Calculated properties

compound	symmetry	system	functional	change in distance of the outermost F atoms from the slab midplane on relaxation [Å]	change in distance of the outermost Mn atoms from the slab midplane on relaxation [Å]
MnZnMgF6(10-10) slab	P-31c	terminated by half a plane of Mn2F4, with MgZnF4 beneath	r2SCAN+U	-0.04	-0.36